{"formula": "Sc₂BiO₂", "sg": "I4/mmm", "xc": "r²SCAN", "density of states within about 0.2 eV of the Fermi level [states/eV per atom]": 0.110, "shear modulus (Hill average) [GPa]": 36.07, "Young's modulus (Hill average) [GPa]": 94.87, "elastic constant C11 [GPa]": 170.8, "elastic constant C12 [GPa]": 90.26, "elastic constant C13 [GPa]": 33.25}